Compound	Symmetry	Case	Method	Remark	Surface energy [J/m2]
Ca2Pd2Ga	C2/c	(100) facet, 19.1 Å film	PET-MAD-S 1.6 (machine-learned potential)	-	0.9
Cr5MnRh6	Cmmm	(010) facet, 5.6 Å film	DFT-PBEsol	not the ground state; doubtful	3.1
MoCoGe4	Pmc21	(110) facet, 9.5 Å film	DFT-PBEsol	-	1.4
Cs2NiBr5	I4mm	(100) facet, 18.8 Å film	DFT (r2SCAN)	-	0.1